Computed values

alpha-Al2O3 [R-3c], Au on Al's site, charge -2, Au relaxed off the site, no free-carrier scattering, 1e20 defects/cm³, averaged over directions by r2SCAN + T-matrix and Boltzmann transport (remark: this method missed its lab check on dopants that give free carriers) -> κ_lat at room temperature with the defects modeled as pure mass disorder 27.6 W/(m·K)